First-principles data

OH-terminated α-cristobalite SiO2(101) with 4.9 single Si-OH groups per nm², band of the O-H stretch of weakly hydrogen-bonded OH bonded to Si (one mode per cell) at the reacting site after the step O-H* + Si(nPr)(OMe)3 → O-Si(OMe)3* + C3H8, 1.6 nm² per periodic cell
functional: r2SCAN+rVV10
remark: such values missed their lab check in r2SCAN+rVV10; the product may have lower forms
band position (harmonic approximation): 3725 cm⁻¹
harmonic frequency with H replaced by D: 2713 cm⁻¹